DFT results

| formula | space group | theory | net moment [μB/atom] |
|---|---|---|---|
| UHSI | R3m | r2SCAN+rVV10 | 0.5 |